## ZrO2 (amorphous), reaction Zr-O + HBr → Zr-Br + H-O of one molecule with one Zr-O bond, minimum encountered when sampling such bonds
rev-vdW-DF2 on r²SCAN+rVV10 geometries results
remark: barely checked against measurements; a learned potential made the glass; probably about 0.2 eV too low, to judge by coupled cluster on molecules; the search is unsure in glasses with a metal; the molecule may have easier ways to react
ΔE‡ (relative to the separated gas molecule and glass): 1.27 eV

## zinc-blende AlAs (F-43m), In migration by the interstitial mechanism, path: the lowest for long-range travel, charge +3
DFT-r2SCAN results
remark: a rival form or path lies close; not checked against measurements
energy barrier to migration with the cell volume changed hydrostatically by -1.5%: 1.537 eV
energy barrier to migration with the cell volume changed hydrostatically by +1.5%: 1.562 eV
activation energy for migration in the most favorable orientation, (001) biaxial strain of -2%: 1.517 eV
activation energy for migration in the most favorable orientation, (001) biaxial strain of +2%: 1.509 eV
lowest migration barrier over all orientations with uniaxial stress along [110] giving -1% strain: 1.520 eV
lowest migration barrier over all orientations with uniaxial stress along [110] giving +1% strain: 1.523 eV

## O-transfer channel of the gas-phase Ru(CH2CHCHCH2)(CO)2 + N2O reaction leading to RuO(CH2CHCHCH2)(CO)2 + N2
ωB97M-V//ωB97X-D3(BJ) results
remark: this method missed its lab check on activation energies; a far lower saddle may exist
Δ‡H at 298 K (singlet PES, referenced to separated reactants): 117.1 kJ mol⁻¹

## the reaction Ti(N(CH3)2)3(Cp)* → Ti(CH3NCH2)(N(CH3)2)2(Cp)* + H* on Si-terminated C49-TiSi2(021) (axes a < c < b)
RPBE//rev-vdW-DF2 results
remark: the reactant is unbound in this method, so this means little
Ea from the adsorbed reactant: 0.41 eV

## amorphous ternary oxide containing indium and gallium in a mole ratio of 3 to 1, O atom (bonded to 3 In and 1 Ga; 3.60 Å from the defect) at an O vacancy holding two H (charge 0; as two H on metals; the missing O was bonded to 3 In and 1 Ga; nearest metals Ga at 2.1 Å, In at 2.2 Å, In at 2.2 Å, In at 2.3 Å and In at 3.6 Å)
DFT-r2SCAN results
remark: not checked against measurements; a learned potential made the glass; with the core hole its sign may differ
initial-state chemical shift of the O 1s binding energy from its mean in the defect-free film: 0.04 eV
initial-state O 1s core-level binding energy shift relative to the same atom in the defect-free structure: -0.07 eV

## amorphous ternary oxide containing indium and gallium in a mole ratio of 1 to 1, O atom (bonded to 2 In and 1 Ga; 3.95 Å from the defect) at interstitial H (charge -1; as H on metal; nearest metals Ga at 1.5 Å, In at 2.0 Å, In at 2.8 Å, Ga at 3.1 Å and In at 3.5 Å)
HSE06 on r²SCAN geometries results
remark: such values missed their lab check; a learned potential made the glass; usually not the lowest form at this charge
¹⁷O quadrupolar coupling constant C_Q: -4.67 MHz

## clean amorphous Al2O3 surface, surface Al atom (bonded to 5 O; 3.0 Å below the adsorbate-free surface's top heavy atom) beside reacted InMe3 (split into C2H6In (on O) and CH3 (on Al)), surface coverage 0.90 nm⁻²
r²SCAN on r²SCAN+rVV10 geometries results
remark: one small patch, and a learned potential made the glass; other products may be lower
atoms-in-molecules (AIM) charge on Al in the ground state: 2.50 e
final-state partial charge on Al from Bader analysis, including the charge of the core hole: 2.92 e

## BN (F-43m), pair made of the hydrogen interstitial and a sulfur-on-nitrogen substitution (H_i–S_N), charge 0, atom: B with 1 H at 1.14 Å, 3 N at 1.57 Å and 1 S at 2.00 Å, 1.1 Å from the defect
HSE06 ΔSCF on r²SCAN geometries results
remark: such values missed their lab check, which had only other elements
B 1s binding energy shift with respect to the pristine bulk: -1.23 eV

## clean Si(001)-(2×1) surface, band of the antisymmetric Si-C stretch of C bonded to four Si (the higher in wavenumber of 2 such; one mode per cell) at the reacting site after the step Si2H6(g) → Si2H5* + H* (at the two atoms of one dimer (bare Si and bare C)), cell covering 2.4 square nanometres
rev-vdW-DF2 results
remark: the product may have lower forms; less sure, as it couples to atoms that were held
harmonic frequency ω: 614 cm^-1

## gaseous Mo(iPrCp)2, name: bis(isopropylcyclopentadienyl)molybdenum
G0W0@ωB97X-D3(BJ)//ωB97X-D3(BJ) results
remark: not checked against measurements
binding energy of occupied level 19 counted down from the HOMO, degenerate levels counted once: 14.5 eV
binding energy of occupied level 20 counted down from the HOMO, degenerate levels counted once: 15.2 eV
binding energy of occupied level 21 counted down from the HOMO, degenerate levels counted once: 15.5 eV
binding energy of occupied level 22 counted down from the HOMO, degenerate levels counted once: 16.5 eV
binding energy of occupied level 23 counted down from the HOMO, degenerate levels counted once: 17.3 eV
binding energy of occupied level 24 counted down from the HOMO, degenerate levels counted once: 17.8 eV

## wurtzite-type AlN with zinc substituted on 16.7% and hafnium on 16.7% of the cation sites, (0001) film, +3% biaxial strain, Al32Zn8Hf8N48 SQS cell, homogeneous polarization switching via the h-BN-like structure
r²SCAN+rVV10 results
mean anion displacement relative to the cations: 0.972 Å
average dynamical charge per anion along the switching path: -3.06 e

## third transition state in the aqueous cleavage of the Ge-Ge bond of Ge(OH)3-GeH3 (a cluster model of germanium) by water (helped by H3PO4), 3 further explicit waters, etchant at 1 mol/L, associative path; at this point: Ge-O breaks
ωB97M-V/SMD//B3LYP-D4 results
Wiberg bond order between the central Ge and the leaving Ge: 0.89
IAO charge on the central Ge atom: 1.30 e
IAO charge on the leaving Ge: 0.28 e

## reaction Cu(hfac)2* → Cu(CF3C(O)CC(CF3)O)(hfac)* + H* on Al-terminated θ-CuAl2(001) precovered with 2.7 C2H5 per nm², 1.83 nm² cell, hfac: hexafluoroacetylacetonate
harmonic transition-state theory on rev-vdW-DF2 results
remark: this method missed its lab check on clean surfaces' barriers; the surface itself rearranges; it may split as it lands; a lower path, on which other bonds change too, may exist; may be too fast, as any rise to the separated fragments isn't counted; further bonds break past the saddle
log10 of the forward rate constant in s⁻¹ at 200 °C: -15.0
log10 of the forward rate constant in s⁻¹ at 300 °C: -10.1
log10 of the forward rate constant in s⁻¹ at 400 °C: -6.6

## reaction of [TeO(C2H3O2)(OH)4]⁻ with C2H4O2 in water to give [TeO(C2H3O2)2(OH)3]⁻ and H2O, ligand, in any protonation state: acetate
PBE0-D3(BJ)/SMD//B3LYP-D4 with 12 explicit outer waters results
remark: not checked against measurements, and ωB97M-V/SMD's mean absolute error on binding constants is 2.5 log units
log K at 25 °C: -4.0

## surface reaction PFO_ads → PF_ads + O_ads on single-crystal Co(0001)
rev-vdW-DF2 results
remark: not checked against measurements
surface reaction energy ΔE, each adsorbate in its own cell: -0.28 eV

## argutite (GeO2), manganese-on-germanium substitution (MnGe), net magnetization 3 μB (q = 0), 4 μB (q = -1)
r²SCAN + one-dimensional multiphonon theory with HSE06 coupling results
remark: a lower electronic state was found; such values missed their lab check badly, and real capture can be far faster
σn (direct multiphonon, 300 K, q = 0): 8e-18 cm²

## H interstitial near the Si3N4/GaN(1-100) interface, 5.8 Å into the GaN from interface 2, bonded to 1 Ga + 1 N at charge +1, bonded to 3 Ga at charge -1
TASK results
remark: one site in one model; shallow levels aren't counted
most stable defect charge state with the Fermi energy at the valence-band maximum of GaN: 1 e
stable defect charge state at EF = EC of GaN: -1 e

## bare wurtzite ZnO(10-10), ligand transfer O* + POCl3 → O-POCl2* + Cl*, which hands Cl to a top Zn atom (originally bonded to 3 O), 1.34 nm² cell
RPBE//r²SCAN+rVV10 results
remark: not checked against measurements
adsorption energy E_ads prior to reaction, with negative values for exothermic adsorption: -0.06 eV
reaction energy relative to the separated reactants: -2.02 eV

## InSb (F-43m) with Ge on 6.25% of the Sb sites (9.0×10²⁰ cm⁻³), periodic array of neutral dopants, at the undoped r2SCAN+rVV10 lattice, no spin-orbit coupling
LAK on r²SCAN geometries results
remark: not checked against measurements
impurity scattering potential for holes (rms matrix element times cell volume) at q = 0.68 Å⁻¹ and 0.27 eV from the valence band edge: 57 eV Å³

## shorted FeCAP made of (001)-oriented Pca21 ZrO2 and Hf(0001) electrodes, t = 8 cation layers, hcp Hf strained to film, monodomain, abrupt interfaces, P = 0 for cubic fluorite
LDA on r²SCAN+rVV10 geometries results
remark: the same calculation in HSE06 missed its lab check
electron Schottky barrier height with polarization pointing away from the interface: 0.55 eV
electron SBH at the interface on the head side of the polarization vector: 0.40 eV
hole Schottky barrier height with polarization pointing away from the interface: 3.23 eV
hole injection barrier at the electrode to which the polarization points: 3.38 eV

## supported Mg_6 cluster on bare ZrN(100), lowest-energy isomer identified, without surface reaction
DFT-PBEsol results
remark: the same calculation in r2SCAN+rVV10 missed its lab check; a larger cell may hold a lower, longer shape
−E_form per atom of the adsorbed cluster, relative to isolated adatoms (positive = stable): 0.58 eV
reaction energy for cluster(N) → cluster(N−1) + isolated adatom, all adsorbed: 1.02 eV
energy per atom relative to the bulk metal: 0.06 eV
cohesive energy per atom of the adsorbed cluster, including its bonding to the surface, vs. free atoms (positive = bound): 1.65 eV
E_4 + E_2 − EN (adsorbed clusters, N the total number of atoms): 1.19 eV
E_3 + E_3 − EN (adsorbed clusters, N the total number of atoms): 1.59 eV

## hydrogenated amorphous SiC with 42 atomic percent hydrogen (simulated as Si40C44H60), reaction Si-C + H2S → Si-SH + H-C of one molecule with one Si-C bond, attack at Si in 4-fold C coordination, breaking a typical 1.9 Å bond to C, which has 2 H and 2 Si nearest neighbors and bond angles of 106°, 108° and 109° with that bond
r²SCAN+rVV10 results
remark: the glass is a bond-switching model
theoretical gamma-point energy gap of the simulation cell before exposure to the molecule: 3.07 eV
theoretical band gap Eg of the simulation cell (Γ point, pre-reactive complex): 3.06 eV
theoretical supercell band gap at Γ in the product state: 3.07 eV

## oxygen-vacancy–nitrogen complex near the interface of an amorphous La2O3 film on amorphous HfO2, 0.5 Å into the a-HfO2 from interface 1
HISS results
remark: one site in one model; a metastable level in HSE06; includes a wider rearrangement of the stack; the same calculation in HSE06 missed its lab check
ε(+3/+2) − E_VBM, a-La2O3: 2.94 eV
ε(+2/+1) − E_VBM, a-La2O3: 1.65 eV
ε(+1/0) − E_VBM, a-La2O3: 2.56 eV

## hydroxylated α-cristobalite SiO2(101) (4.9 OH/nm², single silanols), etch step (*NH)Si(CH3)3 + H2O(g) → *NH2 + Si(CH3)3(OH)(g) (H2O breaking the last Si-N back bond), computational cell spanning 1.63 nm² in the surface plane
HSE06-D3(BJ)//r²SCAN+rVV10 with a CCSD(T) cluster correction results
remark: r2SCAN+rVV10 missed its lab check on barriers; a lower path may exist
activation energy from the adsorbed state: 1.26 eV
transition state energy ETS referenced to the free reactants: 0.61 eV
reverse barrier from the adsorbed products: 1.13 eV

## F-modified GaN(0001) surface (3 F per 4 top Ga) after exchanging 3.8 N per nm² for 3 F each, simulation cell with a 1.05 nm² cross-section parallel to the surface
r²SCAN+rVV10 results
remark: a rebuilt layer, which a real surface needn't reach; the polar slab has an unscreened field
number of back bonds broken in the simulation cell: 2

## the gas-phase ion-pair formation e⁻ + TaCl4(OSiH3) → TaCl4⁺ + SiH3O⁻ + e⁻
CCSD(T)//ωB97X-D3(BJ) results
remark: not checked against measurements
thermodynamic threshold energy at 0 K: 8.69 eV

## zinc-blende GaAs, pair made of an oxygen-on-arsenic substitution and a gallium antisite on the arsenic site (OAs–GaAs), most stable configuration of each charge state
DFT-r2SCAN results
relaxation volume ΔV_rel of the -1 charge state, Fermi energy at the valence band edge: -11.9 Å^3
defect relaxation volume in charge state -1 at EF = E_CBM: -29.7 Å^3
min. slope of formation energy vs. (001) biaxial tensile strain across orientational variants of the defect, q = -1, EF = VBM: 46 meV/%
largest (most positive) strain derivative of the formation energy among defect orientations, (001) biaxial tension, charge state -1, Fermi level at the valence band maximum: 93 meV/%
minimum ∂E_form/∂ε over orientations, uniaxial tension along [110] with lateral relaxation, charge state -1, Fermi level at Ev: -14 meV/%
upper limit over orientations of the formation energy vs. tensile strain slope, uniaxial stress along [110], charge -1, Fermi energy at the valence band edge: 62 meV/%

## Ta2C (tantalum carbide) (P-3m1), chlorine hopping between interstitial positions, in its stable configuration Cl displaces C and occupies its site, at the highest-energy transition state for 3D diffusion, Cl coordinated by 6 Ta and 1 C, host C off its regular sites
DFT-r2SCAN results
lowest of the three local vibrational mode energies of Cl (host atoms fixed): 40 meV
intermediate ħω of the three localized Cl modes in a rigid host lattice: 48 meV
vibrational quantum hν of Cl in a rigid host (stiffest of three modes): 49 meV

## the product complex of the gas-phase protolysis Sc(MeCp)3 + CH3OH → Sc(CH3O)(MeCp)2 + MeCpH, singlet; MeCpH: 1-methylcyclopentadiene
PW6B95-D3(BJ)//ωB97X-D3(BJ) results
remark: not checked against measurements
enthalpy relative to the separated reactants at 298 K: -81.4 kJ mol⁻¹

## (CH3)2NNH2(ads) → CH3N(CH2)NH2(ads) + H(ads) on Mo(110) at an O precoverage of 10.7 nm⁻², 1.12 nm² of surface per periodic cell
harmonic transition-state theory on optB88-vdW//rev-vdW-DF2 results
remark: the same calculation in rev-vdW-DF2 missed its lab check on clean surfaces' barriers; the layer has a lower arrangement that the search missed; the barrier may be too high, as the path starts above the reactants' lowest state; the layer rearranges into a higher form than its reference, and a lower one may exist; any barrier to entering the layer is left out; may be too fast, as any rise to the separated fragments isn't counted
decadic logarithm of the reactive sticking coefficient at 300 °C in the absence of blocking by the layer: -2.3

## RhSi (rhodium silicide) (Pnma), germanium-on-rhodium substitution (GeRh), Δμi ≤ 0 and vacancy E_f ≥ 0 as the only bounds on the rich limits, no limits from other compounds
PBEsol on r²SCAN geometries results
remark: not checked against measurements
solution energy of Ge under Rh-rich conditions, relative to bulk Ge: 3.04 eV
solution energy of Ge under Si-rich conditions, relative to bulk Ge: 1.27 eV

## elementary step Al(CH3)3* ⟶ Al(CH3)2* + CH3* on RuAl(100) (Al termination) precovered with 11.2 CO/nm², 1.07 nm² of surface per periodic cell
RPBE//rev-vdW-DF2 results
remark: this method puts whole depositions too far uphill; it may split as it lands; the layer rearranges into a higher form than its reference, and a lower one may exist; an adsorbed state may be short-lived
surface reaction energy ΔE, each adsorbate in its own cell: 4.36 eV